ordered InSb$_{0.5}$As$_{0.5}$ [P-6m2] | GGA-PBEsol | ΔH$_{f}$: 0.0 eV atom⁻¹